With OFR2, we obtain for Ag incorporated on the Au sublattice in YAu<sub>4</sub> [C2/m, #12] (1 of 24 replaced) (remark: doubtful: it includes the strain energy of another functional's geometry) an energy of substitution of 0.29 eV.
With r2SCAN+SOC, we obtain for a neutral Si-on-Ti antisite (site 2 of 4) in Ti<sub>4</sub>RuNi<sub>3</sub>Si<sub>4</sub> [Pm, #6] (24 atoms/cell) a near-Fermi-level density of states (DOS, window half-width ≈ 0.4 eV) of 0.579 states/eV per atom.
Calculations on a neutral In-on-Te antisite in AgIn3Sb2Te2 [P-4m2] (32-atom cell, from the pure elements) with PBEsol+D3(BJ) (remark: doubtful: it includes the strain energy of another functional's geometry) yield a defect formation enthalpy ΔH<sub>f</sub> of 1.75 eV.
With PBEsol, we obtain for Pt incorporated on the Ir sublattice in calcium iridate [P6<sub>3</sub>22, #182] (1 of 6 replaced) a near-Fermi-level density of states (DOS, window half-width ≈ 0.4 eV) of 0.364 states/eV per atom.
With r2SCAN+rVV10, we obtain for Mn incorporated on the Si sublattice in CrB-type zirconium monosilicide (1 of 12 replaced) a near-Fermi-level density of states (DOS, window half-width ≈ 0.4 eV) of 0.393 states/eV per atom, a degree of spin polarisation around E<sub>F</sub> of 0.99 %, a net spin magnetic moment per cell of 3.708 Bohr magnetons and a largest atomic spin magnetic moment of 3.440 Bohr magnetons.
With rVV10, we obtain for Ti<sub>2</sub>CF<sub>2</sub> MXene a near-Fermi-level density of states (DOS, window half-width ≈ 0.4 eV) of 0.350 states/eV per atom.
Calculations on Ni<sub>6</sub>Cu<sub>5</sub>Al [Immm, #71] with EAM (force field) yield a lowest Γ-point phonon frequency excluding acoustic modes (imaginary reported as negative) of 108.5 cm-1.
With rMS-RPBEl, we obtain for CaNiSi2 [P63/mmc] a near-Fermi-level density of states (DOS, window half-width ≈ 0.2 eV) of 0.297 states/eV per atom.
With HSE06+D3(BJ), we obtain for In incorporated on the Sn sublattice (next to 3 S and 3 Se) in Hf<sub>2</sub>Sn<sub>2</sub>S<sub>5</sub>Se<sub>3</sub> [P3m1, #156] (1 of 6 replaced) (remark: doubtful: it includes the strain energy of another functional's geometry) an energy of substitution of 0.66 eV.
With HSE06, we obtain for a (010) film of IrRh2In3 (about 13 Å thick ({110} on the underlying cubic axes), with Ga for the outermost In) a calculated band gap E<sub>g</sub> of 0.00 eV.
Calculations on a (001) slab of Ca<sub>2</sub>Ir<sub>2</sub>Al<sub>3</sub> [C2/m, #12] (12.8 Å slab) with HSE06 (remark: doubtful) yield a near-Fermi-level density of states (DOS, window half-width ≈ 0.2 eV) of 0.334 states/eV per atom.
Calculations on a two-dimensional (2D) nanosheet of InSbSe<sub>3</sub> [Cmc2<sub>1</sub>, #36] (2 ML) with rVV10 yield a cleavage energy E<sub>cl</sub> of 0.38 J/m2.
With PBEsol+DMFT, we obtain for Ni incorporated on the S sublattice (site 4 of 8) in AsS<sub>2</sub> [P2<sub>1</sub>, #4] (1 of 16 replaced) a largest lasting magnetic moment of any d shell in the paramagnetic regime of 0.000 Bohr magnetons and a highest instantaneous on-site magnetic moment of the d electrons of 0.676 Bohr magnetons.
Calculations on a (001) slab of FeB-type hafnium monosilicide (7.8 Å slab) with PBEsol yield a near-Fermi-level density of states (DOS, window half-width ≈ 0.2 eV) of 0.792 states/eV per atom.
With r2SCAN+rVV10, we obtain for a two-dimensional (2D) nanosheet of ScGeBiTe<sub>4</sub> [R3m, #160] (1 monolayer) a calculated band gap E<sub>g</sub> of 1.04 eV.
Calculations on a (10-10) slab of Ti<sub>6</sub>NO [P-31c, #163] (8.9 Å slab) with HSE06 yield a calculated band gap E<sub>g</sub> of 0.00 eV.
With HSE06, we obtain for a neutral In monovacancy in Sc<sub>4</sub>IrCu<sub>2</sub>In [R-3m, #166] (32-site supercell, all Δμ = 0 relative to the elemental phases) (remark: doubtful: it includes the strain energy of another functional's geometry) a defect formation enthalpy ΔH<sub>f</sub> of 1.82 eV.
With MACE-MPA-0 (machine-learned potential), we obtain for a neutral La monovacancy in lanthanum niobate [P2<sub>1</sub>, #4] (24-site supercell, all Δμ = 0 relative to the elemental phases) a defect formation enthalpy ΔH<sub>f</sub> of 11.76 eV.
Calculations on CaH<sub>2</sub>CdO<sub>2</sub>Cl<sub>2</sub> [P3m1, #156] with PBEsol yield a calculated largest gap near E<sub>F</sub> of 3.276 eV and a calculated occupied-unoccupied gap of 3.276 eV.
Calculations on a neutral O monovacancy in lead hafnate [R3m, #160] (35 atoms/cell) with r2SCAN yield an average outward displacement of the defect's nearest neighbors of 0.174 Å and a maximum host-atom displacement of 0.421 Å.
With optPBE-vdW, we obtain for NiAgCu<sub>2</sub>In<sub>2</sub> [P3m1, #156] (remark: doubtful: it includes the strain energy of another functional's geometry) a heat of formation of 0.05 eV atom⁻¹.
With HISS, we obtain for MgAl2Se4 [I-4] a calculated largest gap near E<sub>F</sub> of 4.217 eV and a calculated occupied-unoccupied gap of 4.217 eV.
Calculations on a two-dimensional (2D) nanosheet of Nb<sub>2</sub>AgF<sub>12</sub> with HSE03+SOC yield a work function φ of 9.00 eV.
With MACE-MPA-0 (machine-learned potential), we obtain for S incorporated on the O sublattice (6-fold site) in Ca<sub>4</sub>O<sub>3</sub>F<sub>2</sub> [C2/m, #12] (1 of 9 replaced) an energy of substitution of 2.86 eV.
Calculations on Rb<sub>2</sub>AgAuH<sub>6</sub> [I4/mmm, #139] with HSE06 yield a calculated largest gap near E<sub>F</sub> of 3.119 eV and a calculated occupied-unoccupied gap of 3.119 eV.
Calculations on a neutral Zr monovacancy in ZrCo<sub>2</sub>Zn [Fm-3m, #225] (32 atoms/cell) with r2SCAN yield an average outward displacement of the defect's nearest neighbors of -0.126 Å and a maximum host-atom displacement of 0.126 Å.
Calculations on a (10-11) slab of Pd<sub>2</sub>AuBi<sub>4</sub> [R-3m, #166] (11.8 Å slab) with HSE06 yield a calculated band gap E<sub>g</sub> of 0.00 eV.
Calculations on a neutral Sb monovacancy (site 1 of 3) in In<sub>5</sub>PAsSb<sub>3</sub> [Imm2, #44] (30 atoms/cell) with r2SCAN yield an average outward displacement of the defect's nearest neighbors of -0.299 Å and a maximum host-atom displacement of 1.081 Å.
Calculations on La<sub>6</sub>As<sub>2</sub>P<sub>3</sub>S [P-1, #2] with r2SCAN yield an a of 4.302 Å, a lattice constant b of 8.610 Å and a lattice parameter c of 9.621 Å.
Calculations on P substituting for Te in Mo3S3Se2Te [P3m1] (1 in 4) with r2SCAN+D3(BJ) yield an energy of substitution of 0.04 eV.
Calculations on Sn incorporated on the Se sublattice (next to 2 Cu and 2 Ge) in orthorhombic copper germanium selenide (1 of 15 replaced) with PBEsol+D3(BJ) yield a near-Fermi-level density of states (DOS, window half-width ≈ 0.4 eV) of 0.258 states/eV per atom.
Calculations on Si incorporated on the P sublattice in B<sub>5</sub>N<sub>3</sub>PAs [Imm2, #44] (1 of 5 replaced) with r2SCAN yield an a of 2.846 Å, a lattice constant b of 2.868 Å, a lattice parameter c of 20.40 Å, a ⟨d<sub>NN</sub>⟩ (dopant site, 4-fold coordination) of 1.915 Å and a per-atom volume change ΔV/V<sub>0</sub> of 0.007 %.